First-principles data

AgO (space group P42/m), (101) surface by DFT (r2SCAN) => work function 5.51 eV
(105)-oriented orthorhombic Y3GeS2 surface (space group Immm) by DFT (r2SCAN) => work function 2.79 eV
WGe2 (space group I4/mmm), (101) surface by DFT (r2SCAN) => work function 4.93 eV
AgPb3 (space group P4/mmm), (110) surface by r2SCAN+rVV10 => work function 4.00 eV
(120)-oriented orthorhombic CoO2 surface (space group Pnnm) by DFT (r2SCAN) => work function 6.56 eV
(211)-oriented cubic ScOs2Ga surface (space group Fm-3m) by DFT (r2SCAN) => work function 4.05 eV
(102)-oriented tetragonal RhIrO4 surface (space group P-42_1m) by DFT (r2SCAN) => work function 5.52 eV
(201)-oriented tetragonal Co3PtBe4 surface (space group P4/mmm) by DFT (r2SCAN) => work function 5.03 eV